DFT results

Within DFT (r2SCAN), niobium incorporated on the tungsten sublattice (site 1 of 3) in orthorhombic intermetallic W₃Rh₅ in Amm2 (1-in-12 replacement) is found to have a density of states within about 0.4 eV of the Fermi level of 0.732 states/eV per atom.